DFT results

When Li2 Nb1 O6 Ta1 (R3) is calculated with DFT-PBEsol, the highest zone-centre vibration of the computed cell is 891.6 cm⁻¹ and the energy of mixing from LiNbO3 and LiTaO3 in the R3c structure is 1.800 meV/atom.
When the (10-10) 3R-AgInO2 surface (3.9 Å film) is calculated with SevenNet-l3i5 (machine-learned potential), the surface energy is 1.1 J/m².
We ran DFT (r2SCAN) on P_C in C1 N4 Nb4 W1 (P3m1) (1 in 4) and found that its density of states within about 0.4 eV of the Fermi level is 0.186 states/eV per atom.
When the (11-20) ordered Cd0.5Zn0.5Se surface (P3m1) (8.3 Å film) is calculated with DFT-PBEsol, the surface energy is 0.3 J/m².
Experimentally, bulk ZnO (zinc blende, F-43m) has a band gap of 3.27 eV. We ran DFT-PBEsol on the (110) surface of ZnO (F-43m) (8.1 Å film) and found that its theoretical band gap is 1.2 eV.
When Br6 K2 P3 Rb1 Ti3 (P-62m) is calculated with DFT-PBEsol, the energy of mixing from RbTiPBr2 and KTiPBr2 in the P-6m2 structure is 0.308 meV/atom.
We ran DFT (r2SCAN) on the (11-20) Al1 In1 P1 Sb1 surface (R3m) (8.6 Å film) and found that its ionization potential is 5.3 eV.
When In3 P2 Sb1 (I-4m2) is calculated with PET-OMat-S (machine-learned potential), the volume is 30 Å³ per atom.
When Sn2Ge2Se2TeS (Pm) is calculated with DFT (LDA), the hole mass (harmonic mean over directions) is 0.226 m_e.
In experiments on Na2SiO3 (Cmc21), the formation enthalpy is -363 kcal/mol (298 K). We ran DFT-PBE on Na2SiO3 (Cmc21) and found that its energy of formation is -2.3 eV per atom.
When the (010) ordered Ga0.25Al0.75As surface (Cm) (9.9 Å film) is calculated with DFT-PBE (remark: doubtful: it includes the strain energy of another functional's geometry), the surface energy is 0.6 J/m².
When the (110) zinc-blende InBi surface (14.5 Å film) is calculated with RPBE, the theoretical band gap is 0.0 eV.
We ran DFT-PBE on a neutral B vacancy (site 1 of 4) in WCrB8 (C2/m) (30-atom cell) and found that its density of states within about 0.4 eV of the Fermi level is 0.260 states/eV per atom.
When C2 N1 Zr3 (P6_322) is calculated with DFT-PBEsol, the density of states within about 0.4 eV of the Fermi level is 0.313 states/eV per atom.
When NbFeCoSi (F-43m) is calculated with DFT (LDA) (remark: doubtful: it includes the strain energy of another functional's geometry), the energy of formation is -0.5 eV per atom.
We ran PBE0@PBE on a sheet of Sb2Cl3I3 (P31m) (1 layer) and found that its theoretical band gap is 3.8 eV.